Simulation summary

| Compound | Symmetry | Case | Theory | Remark | Result |
|---|---|---|---|---|---|
| MgZrN$_{2}$ | R$\bar{3}$m | $\mathrm{Mg_{i}}$ | r2SCAN with HSE06 band edges | further charges may be stable | (2+/1+) defect level above the top of the valence band 2.03 eV; (2+/1+) defect level below the bottom of the conduction band 0.01 eV; (1+/0) defect level below the bottom of the conduction band 0.00 eV |
| YbSe$_{2}$(001) slab | P4/nmm | terminated by Se over Yb | r²SCAN | - | surface energy σ 0.46 J/m^2 |